First-principles data

We ran r2SCAN+U+rVV10 on V3TeI4Br3 (space group P1) and found that its in-plane conduction-band effective mass is 5.2 m0, its electron DOS effective mass is 4.4 m0, its effective DOS Nc (T = 300 K) is 2.3e+20 cm^-3, its spacing of the two lowest conduction bands in the spin channel of the CBM is 0.13 eV, its energy offset to the CBM of the other spin channel is 1.46 eV and its hole effective mass mp* is 2.5 m0.
When Tm2(C2O4)3·6H2O (space group P-1) is calculated with r2SCAN+rVV10, the in-plane conduction-band effective mass is 11 m0, the electron DOS effective mass is 5.3 m0, the effective DOS Nc (T = 300 K) is 3.1e+20 cm^-3, the energy difference between the first and second conduction bands is 0.21 eV, the hole effective mass mp* is 12 m0 and the mh* (∥ layers) is 27 m0.
We ran r2SCAN+rVV10 on PbO (space group Pmn21) and found that its in-plane conduction-band effective mass is 0.28 m0, its electron DOS effective mass is 0.73 m0, its effective DOS Nc (T = 300 K) is 1.6e+19 cm^-3, its energy difference between the first and second conduction bands is 0.93 eV, its hole effective mass mp* is 1.8 m0 and its mh* (∥ layers) is 2.3 m0.
When BaSn2O4H2 (space group P2_1/m) is calculated with r2SCAN+rVV10, the in-plane conduction-band effective mass is 0.73 m0, the electron DOS effective mass is 1.3 m0, the effective DOS Nc (T = 300 K) is 3.8e+19 cm^-3, the energy difference between the first and second conduction bands is 0.00 eV, the hole effective mass mp* is 1.9 m0 and the mh* (∥ layers) is 1.4 m0.
We ran r2SCAN+rVV10 on CrBrF6 (space group P2_1) and found that its in-plane conduction-band effective mass is 12 m0, its electron DOS effective mass is 15 m0, its effective DOS Nc (T = 300 K) is 1.4e+21 cm^-3, its spacing of the two lowest conduction bands in the spin channel of the CBM is 0.03 eV, its hole effective mass mp* is 18 m0 and its mh* (∥ layers) is 12 m0.
We ran r2SCAN+U+rVV10 on V3SIBr6 (space group Cm) and found that its in-plane conduction-band effective mass is 3.0 m0, its electron DOS effective mass is 3.3 m0, its effective DOS Nc (T = 300 K) is 1.5e+20 cm^-3, its spacing of the two lowest conduction bands in the spin channel of the CBM is 0.10 eV, its energy offset to the CBM of the other spin channel is 1.13 eV and its hole effective mass mp* is 4.4 m0.
We ran r2SCAN+rVV10 on NaMg2(SO3)2(OH)·H2O (space group P-1) and found that its in-plane conduction-band effective mass is 3.5 m0, its electron DOS effective mass is 5.4 m0, its effective DOS Nc (T = 300 K) is 3.1e+20 cm^-3, its energy difference between the first and second conduction bands is 0.11 eV, its hole effective mass mp* is 3.4 m0 and its mh* (∥ layers) is 4.5 m0.
We ran r2SCAN+rVV10 on C10H18Cu3N4O16P4 (space group P-1) and found that its in-plane conduction-band effective mass is 8.3 m0, its electron DOS effective mass is 9.8 m0, its effective DOS Nc (T = 300 K) is 7.6e+20 cm^-3, its spacing of the two lowest conduction bands in the spin channel of the CBM is 0.00 eV, its energy offset to the CBM of the other spin channel is 0.27 eV and its hole effective mass mp* is 10 m0.
When Cu2ICl3 (space group Pm) is calculated with r2SCAN+rVV10, the in-plane conduction-band effective mass is 13 m0, the electron DOS effective mass is 10 m0, the effective DOS Nc (T = 300 K) is 8.2e+20 cm^-3, the spacing of the two lowest conduction bands in the spin channel of the CBM is 0.01 eV, the hole effective mass mp* is 1.1 m0 and the mh* (∥ layers) is 0.85 m0.
When PtN2O6 (space group P2_1/c) is calculated with r2SCAN+rVV10, the in-plane conduction-band effective mass is 2.7 m0, the electron DOS effective mass is 2.2 m0, the effective DOS Nc (T = 300 K) is 8.3e+19 cm^-3, the energy difference between the first and second conduction bands is 0.07 eV, the hole effective mass mp* is 4.2 m0 and the mh* (∥ layers) is 3.2 m0.
When GaOF (space group Pmmn) is calculated with r2SCAN+rVV10, the in-plane conduction-band effective mass is 0.35 m0, the electron DOS effective mass is 0.38 m0, the effective DOS Nc (T = 300 K) is 5.9e+18 cm^-3, the energy difference between the first and second conduction bands is 2.86 eV, the hole effective mass mp* is 1.6 m0 and the mh* (∥ layers) is 1.1 m0.
We ran r2SCAN+rVV10 on GaSiSe (space group R-3m) and found that its in-plane conduction-band effective mass is 0.21 m0, its electron DOS effective mass is 0.23 m0, its effective DOS Nc (T = 300 K) is 2.7e+18 cm^-3, its energy difference between the first and second conduction bands is 0.45 eV, its hole effective mass mp* is 0.30 m0 and its valence-band density-of-states effective mass is 0.55 m0.
When V3O8H (space group P2_1/m) is calculated with r2SCAN+rVV10, the in-plane conduction-band effective mass is 1.9 m0, the electron DOS effective mass is 4.3 m0, the effective DOS Nc (T = 300 K) is 2.2e+20 cm^-3, the energy difference between the first and second conduction bands is 0.09 eV, the hole effective mass mp* is 4.4 m0 and the mh* (∥ layers) is 4.4 m0.
We ran r2SCAN+rVV10 on MgGe2Br6 (space group C2/m) and found that its in-plane conduction-band effective mass is 0.36 m0, its electron DOS effective mass is 0.82 m0, its effective DOS Nc (T = 300 K) is 1.9e+19 cm^-3, its energy difference between the first and second conduction bands is 0.31 eV, its hole effective mass mp* is 1.5 m0 and its mh* (∥ layers) is 1.2 m0.
When RuTl2BrCl5 (space group Fmm2) is calculated with r2SCAN+rVV10, the in-plane conduction-band effective mass is 5.7 m0, the electron DOS effective mass is 8.1 m0, the effective DOS Nc (T = 300 K) is 5.8e+20 cm^-3, the spacing of the two lowest conduction bands in the spin channel of the CBM is 0.00 eV, the hole effective mass mp* is 5.1 m0 and the mh* (∥ layers) is 5.7 m0.
When PuCeBr6 (space group C2/m) is calculated with r2SCAN+rVV10, the in-plane conduction-band effective mass is 19 m0, the electron DOS effective mass is 14 m0, the effective DOS Nc (T = 300 K) is 1.3e+21 cm^-3, the spacing of the two lowest conduction bands in the spin channel of the CBM is 0.03 eV, the energy offset to the CBM of the other spin channel is 1.33 eV and the valence-band density-of-states effective mass is 24 m0.